Crystal & Case & Method & Remark & Lower-bound log₁₀ uptake-rate ratio, NiSi(010)/SiO$_2$, at 150 °C & Lower-bound log₁₀ uptake-rate ratio, NiSi(010)/SiO$_2$, at 250 °C & Upper limit of the base-10 logarithm of the uptake rate on NiSi(010) relative to SiO$_2$ at 150 °C & Upper limit of the base-10 logarithm of the uptake rate on NiSi(010) relative to SiO$_2$ at 250 °C \\
\hline
bare NiSi(010), in the setting Pnma, whose b is the shortest axis versus amorphous SiO2 with 4.1 OH per nm² & initial uptake of HfCl4 after the inhibitor (dimethylamino)trimethylsilane (100 Pa; a layer with a one-molecule gap in each cell wherever it stays, which leaves NiSi(010) with none), precursor at 10 Pa & transition-state theory on optB88-vdW//r2SCAN+rVV10 (no better than guessing on published processes) & r2SCAN+rVV10 missed its lab check on sticking probabilities; first steps on ideal surfaces, not a film's selectivity; one patch of a glass that a learned potential made; the limits are for a further step that takes 1 s or no time; the slab has a lower form; this approach missed its lab check on selectivity; uptake on NiSi(010) may be too high; uptake on SiO2 may be too high & -2.8 & -4.9 & 0.4 & 1.0 \\